DFT results

Task: estimate the RPBE ΔSCF on r²SCAN+rVV10 geometries result for a surface Ru atom (bonded to 9 Ru, and to C and Hf of the adsorbate; 0.1 Å above the adsorbate-free surface's top heavy atom; one of 2 alike) beside intact adsorbed HfCp2Me2 on bare Ru(0001) (coverage 0.99 per nm²) (remark: its lab check passed, but had no case like this; partly dissociated, with a bond stretched by over 18%).
Answer: core-level Ru 3d5/2 binding energy (from the Fermi level, calibrated to one measured line) 279.71 eV and core-level Ru 3d5/2 binding-energy shift (relative to the substrate's own line) -0.29 eV

Task: estimate the ωB97X-D3(BJ) result for the pre-reactive complex for gas-phase ligand exchange between W(CH3)6 and AlCl3 to form W(CH3)5Cl and Al(CH3)Cl2 (spin singlet).
Answer: W-C distance (bond that the reaction breaks) 2.23 Å, W-C Mayer bond order (bond that the reaction breaks) 0.87, Al-Cl distance (bond that the reaction breaks) 2.11 Å, Al-Cl Mayer bond order (bond that the reaction breaks) 1.15, W-Cl distance (bond that the reaction forms) 5.11 Å and W-Cl Mayer bond order (bond that the reaction forms) 0.00